Task: estimate the PBEsol result for the band of the bend of OH bonded to Si (mixed with the Si-O stretch of OH bonded to Si; motion of the slab's own bonds; 5 modes per cell) at the reacting site after the step O-SiMe3* + Si2Cl6 → O-Si(SiCl3)Cl2* + SiMe3Cl (earlier: SiMe3(NMe2) binds at O-H and loses NMe2 as HNMe2; SiCl3 = trichlorosilyl) on α-cristobalite SiO2(101) slab bearing 4.9 single silanols (≡Si-OH) per square nanometer of surface (computational cell 1.6 nm² in area) (remark: such values missed their lab check in r2SCAN+rVV10; the product may have lower forms).
Answer: harmonic wavenumber (intensity-weighted mean) 870 cm-1